Computed values

According to Boltzmann equation in PET-MAD, on a structure that the potential relaxed and DFT didn't, AgZn2AlTe4 [Pmn21] (temperature: 300) has an average lattice thermal conductivity at 300 K from the Boltzmann transport equation with a machine-learned potential of 5.35 W/(m·K), a κph at 300 K along the most thermally conductive direction, from the BTE using a machine learning potential (MLP) of 5.80 W/(m·K), a lowest directional lattice thermal conductivity at 300 K from the Boltzmann transport equation with a machine-learning interatomic potential of 5.05 W/(m·K), a highest-to-lowest directional ratio of lattice thermal conductivity κl at 300 K obtained by solving the BTE with a machine learning potential (MLP) of 1.15, a κL,avg (300 K, isotopically pure, BTE, MLIP) of 5.42 W/(m·K) and a mode-averaged relative phonon linewidth ⟨Γ/ω⟩ (MLFF + BTE, 300 K) of 1.3 %.
According to Boltzmann equation in PET-MAD, on a structure that the potential relaxed and DFT didn't, Ba1 K2 P2 [P63/mmc] (temperature: 300) has an average lattice thermal conductivity at 300 K from the Boltzmann transport equation with a machine-learned potential of 2.72 W/(m·K), a κph at 300 K along the most thermally conductive direction, from the BTE using a machine learning potential (MLP) of 3.13 W/(m·K), a lowest directional lattice thermal conductivity at 300 K from the Boltzmann transport equation with a machine-learning interatomic potential of 1.90 W/(m·K), a highest-to-lowest directional ratio of lattice thermal conductivity κl at 300 K obtained by solving the BTE with a machine learning potential (MLP) of 1.65, a κL,avg (300 K, isotopically pure, BTE, MLIP) of 2.73 W/(m·K) and a mode-averaged relative phonon linewidth ⟨Γ/ω⟩ (MLFF + BTE, 300 K) of 3.2 %.
At the Boltzmann equation in PET-OMat (on a structure that the potential relaxed and DFT didn't) level, Cd1 F6 Ni1 [R-3] (temperature: 300) shows an average lattice thermal conductivity at 300 K from the Boltzmann transport equation with a machine-learned potential of 2.80 W/(m·K), a κph at 300 K along the most thermally conductive direction, from the BTE using a machine learning potential (MLP) of 3.60 W/(m·K), a lowest directional lattice thermal conductivity at 300 K from the Boltzmann transport equation with a machine-learning interatomic potential of 2.50 W/(m·K), a highest-to-lowest directional ratio of lattice thermal conductivity κl at 300 K obtained by solving the BTE with a machine learning potential (MLP) of 1.44, a κL,avg (300 K, isotopically pure, BTE, MLIP) of 2.90 W/(m·K) and a mode-averaged relative phonon linewidth ⟨Γ/ω⟩ (MLFF + BTE, 300 K) of 4.3 %.
According to Boltzmann equation in PET-MAD, on a structure that the potential relaxed and DFT didn't, N1 Pa1 Se1 [P4/nmm] (temperature: 300) has an average lattice thermal conductivity at 300 K from the Boltzmann transport equation with a machine-learned potential of 9.86 W/(m·K), a κph at 300 K along the most thermally conductive direction, from the BTE using a machine learning potential (MLP) of 13.96 W/(m·K), a lowest directional lattice thermal conductivity at 300 K from the Boltzmann transport equation with a machine-learning interatomic potential of 1.65 W/(m·K), a highest-to-lowest directional ratio of lattice thermal conductivity κl at 300 K obtained by solving the BTE with a machine learning potential (MLP) of 8.46, a κL,avg (300 K, isotopically pure, BTE, MLIP) of 10.05 W/(m·K) and a mode-averaged relative phonon linewidth ⟨Γ/ω⟩ (MLFF + BTE, 300 K) of 1.0 %.
According to Boltzmann equation in PET-MAD, on a structure that the potential relaxed and DFT didn't, MgScBO4 [P21/m] (temperature: 300) has an average lattice thermal conductivity at 300 K from the Boltzmann transport equation with a machine-learned potential of 11.10 W/(m·K), a κph at 300 K along the most thermally conductive direction, from the BTE using a machine learning potential (MLP) of 14.48 W/(m·K), a lowest directional lattice thermal conductivity at 300 K from the Boltzmann transport equation with a machine-learning interatomic potential of 5.69 W/(m·K), a highest-to-lowest directional ratio of lattice thermal conductivity κl at 300 K obtained by solving the BTE with a machine learning potential (MLP) of 2.54, a κL,avg (300 K, isotopically pure, BTE, MLIP) of 11.23 W/(m·K) and a mode-averaged relative phonon linewidth ⟨Γ/ω⟩ (MLFF + BTE, 300 K) of 1.4 %.
At the Boltzmann equation in PET-MAD, on a structure that the potential relaxed and DFT didn't level, Ba1 Bi1 Rb1 [Pnma] (temperature: 300) shows an average lattice thermal conductivity at 300 K from the Boltzmann transport equation with a machine-learned potential of 0.66 W/(m·K), a κph at 300 K along the most thermally conductive direction, from the BTE using a machine learning potential (MLP) of 0.74 W/(m·K), a lowest directional lattice thermal conductivity at 300 K from the Boltzmann transport equation with a machine-learning interatomic potential of 0.53 W/(m·K), a highest-to-lowest directional ratio of lattice thermal conductivity κl at 300 K obtained by solving the BTE with a machine learning potential (MLP) of 1.41, a κL,avg (300 K, isotopically pure, BTE, MLIP) of 0.66 W/(m·K) and a mode-averaged relative phonon linewidth ⟨Γ/ω⟩ (MLFF + BTE, 300 K) of 2.1 %.
At the Boltzmann equation in PET-MAD, on a structure that the potential relaxed and DFT didn't level, LaLuO3 (lanthanum lutetium oxide) [R3c] (temperature: 300) shows an average lattice thermal conductivity at 300 K from the Boltzmann transport equation with a machine-learned potential of 6.62 W/(m·K), a κph at 300 K along the most thermally conductive direction, from the BTE using a machine learning potential (MLP) of 7.02 W/(m·K), a lowest directional lattice thermal conductivity at 300 K from the Boltzmann transport equation with a machine-learning interatomic potential of 5.80 W/(m·K), a highest-to-lowest directional ratio of lattice thermal conductivity κl at 300 K obtained by solving the BTE with a machine learning potential (MLP) of 1.21, a κL,avg (300 K, isotopically pure, BTE, MLIP) of 6.62 W/(m·K) and a mode-averaged relative phonon linewidth ⟨Γ/ω⟩ (MLFF + BTE, 300 K) of 2.7 %.
According to Boltzmann equation in PET-MAD, on a structure that the potential relaxed and DFT didn't, Ag3 Na2 Rb1 Sb2 [R-3m] (temperature: 300) has an average lattice thermal conductivity at 300 K from the Boltzmann transport equation with a machine-learned potential of 0.65 W/(m·K), a κph at 300 K along the most thermally conductive direction, from the BTE using a machine learning potential (MLP) of 0.67 W/(m·K), a lowest directional lattice thermal conductivity at 300 K from the Boltzmann transport equation with a machine-learning interatomic potential of 0.60 W/(m·K), a highest-to-lowest directional ratio of lattice thermal conductivity κl at 300 K obtained by solving the BTE with a machine learning potential (MLP) of 1.12, a κL,avg (300 K, isotopically pure, BTE, MLIP) of 0.65 W/(m·K) and a mode-averaged relative phonon linewidth ⟨Γ/ω⟩ (MLFF + BTE, 300 K) of 4.4 %.